Calculated properties

[r²SCAN+U] IrCrLaO6 (P-31c): phonon cut-off frequency ν_max = 712 cm^-1, average phonon frequency = 354 cm^-1, Debye temperature θ_D from the average phonon frequency = 679 K, widest gap in the phonon density of states = 88 cm^-1, zero-point energy correction = 65.9 meV per atom, constant-volume specific heat capacity at 298 K = 0.358 J/g·K
[r2SCAN meta-GGA] corundum-type Nb2Mg4O9: phonon cut-off frequency ν_max = 809 cm^-1, highest LO phonon frequency at Γ = 809 cm^-1, average phonon frequency = 391 cm^-1, Debye temperature θ_D from the average phonon frequency = 750 K, widest gap in the phonon density of states = 0 cm^-1, zero-point energy correction = 72.7 meV per atom
[r2SCAN meta-GGA] GaCoMn2 (Imm2): phonon cut-off frequency ν_max = 294 cm^-1, average phonon frequency = 191 cm^-1, Debye temperature θ_D from the average phonon frequency = 366 K, widest gap in the phonon density of states = 0 cm^-1, zero-point energy correction = 35.5 meV per atom, constant-volume specific heat capacity at 298 K = 0.388 J/g·K
[r2SCAN meta-GGA] BiBaBO4 (P2_1/m): phonon cut-off frequency ν_max = 991 cm^-1, highest LO phonon frequency at Γ = 991 cm^-1, average phonon frequency = 394 cm^-1, Debye temperature θ_D from the average phonon frequency = 757 K, widest gap in the phonon density of states = 132 cm^-1, zero-point energy correction = 73.4 meV per atom
[r2SCAN meta-GGA] CrAg3O4F (P-43m): phonon cut-off frequency ν_max = 922 cm^-1, highest LO phonon frequency at Γ = 919 cm^-1, average phonon frequency = 270 cm^-1, Debye temperature θ_D from the average phonon frequency = 517 K, widest gap in the phonon density of states = 459 cm^-1, zero-point energy correction = 50.2 meV per atom
[r2SCAN meta-GGA] ZnNd2BaO5 (I4/mcm): phonon cut-off frequency ν_max = 673 cm^-1, highest LO phonon frequency at Γ = 657 cm^-1, average phonon frequency = 261 cm^-1, Debye temperature θ_D from the average phonon frequency = 500 K, widest gap in the phonon density of states = 59 cm^-1, zero-point energy correction = 48.5 meV per atom
[r2SCAN meta-GGA] ScMgCuSe3 (Cmcm): phonon cut-off frequency ν_max = 300 cm^-1, highest LO phonon frequency at Γ = 300 cm^-1, average phonon frequency = 142 cm^-1, Debye temperature θ_D from the average phonon frequency = 273 K, widest gap in the phonon density of states = 0 cm^-1, zero-point energy correction = 26.5 meV per atom
[r²SCAN+rVV10] InBa3Se4Br (I4/mcm): phonon cut-off frequency ν_max = 257 cm^-1, highest LO phonon frequency at Γ = 257 cm^-1, average phonon frequency = 104 cm^-1, Debye temperature θ_D from the average phonon frequency = 199 K, widest gap in the phonon density of states = 71 cm^-1, zero-point energy correction = 19.3 meV per atom
[r²SCAN+rVV10] Ca4As2Se (Fd-3m): phonon cut-off frequency ν_max = 260 cm^-1, highest LO phonon frequency at Γ = 260 cm^-1, average phonon frequency = 155 cm^-1, Debye temperature θ_D from the average phonon frequency = 297 K, widest gap in the phonon density of states = 0 cm^-1, zero-point energy correction = 28.8 meV per atom
[r2SCAN meta-GGA] Ga5P3Se2S (Pmm2): phonon cut-off frequency ν_max = 420 cm^-1, highest LO phonon frequency at Γ = 420 cm^-1, average phonon frequency = 219 cm^-1, Debye temperature θ_D from the average phonon frequency = 420 K, widest gap in the phonon density of states = 71 cm^-1, zero-point energy correction = 40.7 meV per atom
[r²SCAN+U+rVV10] VOCl (Pmmn): phonon cut-off frequency ν_max = 722 cm^-1, highest LO phonon frequency at Γ = 720 cm^-1, average phonon frequency = 310 cm^-1, Debye temperature θ_D from the average phonon frequency = 596 K, widest gap in the phonon density of states = 0 cm^-1, zero-point energy correction = 57.7 meV per atom
[r2SCAN meta-GGA] Cs2BeF4 (Pnma): phonon cut-off frequency ν_max = 865 cm^-1, highest LO phonon frequency at Γ = 865 cm^-1, average phonon frequency = 267 cm^-1, Debye temperature θ_D from the average phonon frequency = 512 K, widest gap in the phonon density of states = 243 cm^-1, zero-point energy correction = 49.7 meV per atom
[r2SCAN meta-GGA] GaAg2BaF8 (P-1) (remark: may be too low, without LO-TO splitting): phonon cut-off frequency ν_max = 544 cm^-1
[r²SCAN+rVV10] C3H10Mn2N2Se2 (Cmc2_1): phonon cut-off frequency ν_max = 3380 cm^-1, highest LO phonon frequency at Γ = 3380 cm^-1, average phonon frequency = 1125 cm^-1, Debye temperature θ_D from the average phonon frequency = 2159 K, widest gap in the phonon density of states = 1333 cm^-1, zero-point energy correction = 209.3 meV per atom
[r2SCAN meta-GGA] MgCsPO4 (P2_1/c): phonon cut-off frequency ν_max = 1175 cm^-1, highest LO phonon frequency at Γ = 1175 cm^-1, average phonon frequency = 431 cm^-1, Debye temperature θ_D from the average phonon frequency = 827 K, widest gap in the phonon density of states = 337 cm^-1, zero-point energy correction = 80.1 meV per atom
[r²SCAN+rVV10] BiYSe3 (R3m): phonon cut-off frequency ν_max = 228 cm^-1, highest LO phonon frequency at Γ = 228 cm^-1, average phonon frequency = 122 cm^-1, Debye temperature θ_D from the average phonon frequency = 235 K, widest gap in the phonon density of states = 0 cm^-1, zero-point energy correction = 22.7 meV per atom
[r²SCAN+rVV10] BaSrAuN (Cmcm) (remark: may be too low, without LO-TO splitting): phonon cut-off frequency ν_max = 410 cm^-1
[r²SCAN+U] PtNiO4 (Cmmm) (remark: may be too low, without LO-TO splitting): phonon cut-off frequency ν_max = 744 cm^-1
[r2SCAN meta-GGA] CuF3 (P6_322): phonon cut-off frequency ν_max = 578 cm^-1, highest LO phonon frequency at Γ = 578 cm^-1, average phonon frequency = 316 cm^-1, Debye temperature θ_D from the average phonon frequency = 607 K, widest gap in the phonon density of states = 0 cm^-1, zero-point energy correction = 58.8 meV per atom
[r2SCAN meta-GGA] Pb3As2O8 (P2_1/c): phonon cut-off frequency ν_max = 881 cm^-1, highest LO phonon frequency at Γ = 881 cm^-1, average phonon frequency = 316 cm^-1, Debye temperature θ_D from the average phonon frequency = 606 K, widest gap in the phonon density of states = 269 cm^-1, zero-point energy correction = 58.7 meV per atom
[r2SCAN meta-GGA] Al9Fe2 (P2_1/c): phonon cut-off frequency ν_max = 451 cm^-1, average phonon frequency = 247 cm^-1, Debye temperature θ_D from the average phonon frequency = 474 K, widest gap in the phonon density of states = 23 cm^-1, zero-point energy correction = 46.0 meV per atom, constant-volume specific heat capacity at 298 K = 0.680 J/g·K
[r2SCAN meta-GGA] Lu2O2S (P-3m1): phonon cut-off frequency ν_max = 561 cm^-1, highest LO phonon frequency at Γ = 558 cm^-1, average phonon frequency = 279 cm^-1, Debye temperature θ_D from the average phonon frequency = 534 K, widest gap in the phonon density of states = 0 cm^-1, zero-point energy correction = 51.8 meV per atom
[r²SCAN+rVV10] Ba4Sb2O (I4mm): phonon cut-off frequency ν_max = 350 cm^-1, highest LO phonon frequency at Γ = 260 cm^-1, average phonon frequency = 105 cm^-1, Debye temperature θ_D from the average phonon frequency = 202 K, widest gap in the phonon density of states = 31 cm^-1, zero-point energy correction = 19.6 meV per atom
[r²SCAN+U] VMnLiF6 (P4_2nm): phonon cut-off frequency ν_max = 612 cm^-1, highest LO phonon frequency at Γ = 611 cm^-1, average phonon frequency = 280 cm^-1, Debye temperature θ_D from the average phonon frequency = 538 K, widest gap in the phonon density of states = 0 cm^-1, zero-point energy correction = 52.2 meV per atom